With PBEsol with Hubbard-I f levels, we obtain for Cs₃Eu₂F₉ in P3̄m1 a theoretical Eg in the Hubbard-I limit (zero or 4f-level-limited) of 4.7 eV.